With LAK, we obtain for titanium tin carbide MAX phase (remark: not checked against measurements) an areal ballistic conductance for transport normal to the (0001) plane of 0.325 ×10¹⁵ S/m², an areal ballistic conductance for transport normal to the (10-10) plane of 0.645 ×10¹⁵ S/m², an areal ballistic conductance for transport normal to the (11-20) plane of 0.648 ×10¹⁵ S/m², an areal ballistic conductance for transport normal to the (10-11) plane of 0.648 ×10¹⁵ S/m² and a ballistic conductance per area, mean over all planes of 0.578 ×10¹⁵ S/m². With r2SCAN+rVV10, we obtain for the ligand transfer Cl* + CF3COOH → CF3COO* + HCl, which hands CF3COO to a top Ni atom (originally bonded to 5 Cl) on (10-14) NiCl2 (1.44 nm² surface cell) (remark: this method missed its lab check on barriers; a lower path may exist) an activation barrier relative to the adsorbed state of 1.00 eV, a transition-state energy relative to the separated reactants of 0.02 eV, a reverse barrier from the adsorbed products of 0.06 eV and an overall energy barrier, desorption included (largest energy rise from any state to any later state) of 1.50 eV. With PBEsol (partly with r2SCAN force constants) + T-matrix and Boltzmann transport, we obtain for P replacing Zn in indium gallium zinc oxide (ZnInGaO4) [R3m, no. 160] (ordered model, q = +3, n_def = 1×10²⁰ cm⁻³, T = 300 K, BTE-RTA without phonon-carrier scattering) (remark: the same calculation in r2SCAN missed its lab check on dopants that give free carriers; the defect's scattering is probably a little low; the real, disordered material conducts heat much less well) a frequency at which the cumulative κ_L reaches 50% of its total of 1.3 THz and a phonon mean-free-path threshold below which 50% of heat conduction occurs of 280 nm. With r2SCAN+rVV10, we obtain for the etch step *Ir + *OH + HCl(g) → *Ir-Cl + H2O(g) (HCl turning OH into H2O; once the site has reacted with 1 HCl) on clean IrO2(110) (1.20 nm² surface cell) a r(Ir–Cl) for the newly formed bond, product of 2.26 Å. Calculations on Mn at the (10-11)[1-210] symmetric tilt grain boundary in hcp Ru (solute coverage of 1.52 nm⁻²) with DFT (PBEsol) (remark: the same calculation in r2SCAN missed its lab check) yield an impurity segregation energy at its preferred segregation site, relative to its preferred site in bulk ruthenium (negative if bound) of -0.32 eV. With DFT (PBEsol), we obtain for random substitution of carbon by sulfur in tungsten carbide (WC) [P-6m2, no. 187] (C-site fraction 24%, overall site fraction 11.8/100) a typical nearest-neighbor distance d(S–S) of 2.94 Å, a typical nearest-neighbor distance from S to C of 2.91 Å, a typical nearest-neighbor distance from S to W of 2.30 Å, a typical nearest-neighbor distance d(C–C) of 2.88 Å, a typical nearest-neighbor distance from C to W of 2.18 Å and a typical nearest-neighbor distance d(W–W) of 2.81 Å. With r2SCAN meta-GGA, we obtain for Na replacing B in zincblende boron phosphide [F-43m, no. 216] a shortest Na–P bond length, q = +1 of 2.29 Å, a Na displacement from the ideal lattice site, charge state +1 of 0.72 Å, a shortest Na–P bond length, q = 0 of 2.30 Å, a Na displacement from the ideal lattice site, charge state 0 of 0.76 Å, a shortest Na–P bond length, q = -1 of 2.29 Å and a Na displacement from the ideal lattice site, charge state -1 of 0.74 Å. With DD-r2SCAN, we obtain for Si replacing Hf in polar orthorhombic hafnium oxide [Pca21, no. 29] (ground-state configuration in each charge state) (remark: the supercell may bias an open shell's anisotropy; not checked against measurements) an algebraically smallest eigenvalue of P_ij, the elastic dipole tensor, in the +1 charge state with E_F at the valence-band edge (positive if the crystal expands) of -12.5 eV, a P_2 (principal elastic dipole components ordered P_1 ≤ P_2 ≤ P_3, positive = expansive), q = +1, E_F = E_VBM of -3.7 eV and an elastic dipole tensor, max. principal value (q = +1, E_F at VBM, > 0 for expansion) of 4.7 eV.